Calculations on the band of the O-H stretch of hydrogen-bonded OH bonded to two Hf (2 modes per cell) at the reacting site before the step O-H* + SiCl4 → O-SiCl3* + HCl on hydroxylated monoclinic HfO₂(1̄11) slab carrying 2.3 bridging and 2.3 terminal OH groups per square nanometer (cell covering 1.3 square nanometres) with PBEsol (remark: such values missed their lab check in r2SCAN+rVV10) yield a harmonic wavenumber (intensity-weighted mean) of 2684 cm-1.
With rev-vdW-DF2, we obtain for the band of the Hf-N stretch of NH2 bonded to Hf (the higher in wavenumber of 2 such; one mode per cell) at the reacting site after the step N-HfCl2(NH2)* + NH3 → N-HfCl(NH2)2* + HCl (earlier: HfCl4 binds at N-H and loses Cl as HCl, then NH3 replaces the grafted group's Cl with NH2, releasing HCl) on β-Si3N4(0001) with 6.0 NH2 and 6.0 NH per nm² (1.5 nm² cell) (remark: such values missed their lab check in r2SCAN+rVV10; the product may have lower forms; less sure, as it couples to atoms that were held) a harmonic wavenumber of 536 cm-1.
Calculations on the band of the bend of CH bonded to two C and O (mixed with the umbrella of CH3 bonded to C; 6 modes per cell) at the reacting site after the step O-H* + Hf(OiPr)4 → O-Hf(OiPr)3* + iPrOH on SiO₂(101) (α-cristobalite, 4.9 single silanols/nm²) (cell covering 1.6 square nanometres) with PBEsol (remark: such values missed their lab check in r2SCAN+rVV10; another conformer than in r2SCAN+rVV10; the product may have lower forms) yield a harmonic wavenumber (intensity-weighted mean) of 1301 cm-1.
With PBEsol, we obtain for the band of the symmetric Mo-C stretch of CH2 bonded to C and three Mo (mixed with the skeletal bend at CH2 bonded to C and three Mo; skeletal bend at Mo bonded to C and 10 Mo; one mode per cell) at the reacting site before the step Et* → CH2=CH2* + H* (earlier: Et is adsorbed alone) on bare Mo(110) (1.1 nm² cell) (remark: such values missed their lab check in r2SCAN+rVV10) a harmonic wavenumber of 464 cm-1.
With rev-vdW-DF2, we obtain for the band of the rock of CH2 bonded to two C (the lower in wavenumber of 2 such; one mode per cell) at the reacting site after the step Ru(chd)(CO)3 → Ru(chd)(CO)2* + CO (chd = 1,3-cyclohexadiene) on α-Al₂O₃(0001) (hydroxylated, bridging OH: 15.3 nm⁻²) (cell covering 1.4 square nanometres) (remark: such values missed their lab check in r2SCAN+rVV10; the product may have lower forms) a harmonic wavenumber of 794 cm-1.
Calculations on the band of the Si-H stretch of SiH bonded to Ge and two Si (one mode per cell) at the reacting site after the step GeH4(g) → GeH3* + H* (at two bonded surface atoms (bare Ge and bare Ge)) on otherwise H-covered Si(110) (1.3 nm² cell) with rev-vdW-DF2 (remark: the product may have lower forms) yield a harmonic wavenumber of 2072 cm-1.
With r²SCAN+rVV10, we obtain for the band of the skeletal bend at C bonded to O, two Ru and W (the 2nd highest in wavenumber of 3 such; one mode per cell) at the reacting site before the step W(CO)5* → W(CO)4* + CO* (earlier: W(CO)6 dissociates at its bond to CO) on uncovered (0001) face of ruthenium (cell covering 1.0 square nanometres) (remark: such values missed their lab check in r2SCAN+rVV10) a harmonic wavenumber of 395 cm-1.
Calculations on the P–vacancy complex (PN–VN) in wurtzite GaN (No. 186) (charge +3, Cs symmetry, local vibrational mode: the 3rd highest of 3, in a phonon gap) with PBEsol at r²SCAN's lattice (remark: its lab check passed, but had no case like this) yield a harmonic wavenumber of 411 cm-1.
Calculations on a vacancy of N next to interstitial H in wurtzite AlN (P63mc) (charge -2, Cs symmetry, local vibrational mode: the highest of 3) with HSE06 at r²SCAN's lattice yield a harmonic wavenumber of 2092 cm-1.